We ran TM on the (010) surface plane of triclinic Ta3W2Mo2 [P-1, No. 2] (11.9 Å thick film) (remark: doubtful: it includes the strain energy of another functional's geometry) and found that its surface energy is 3.7 J/m2.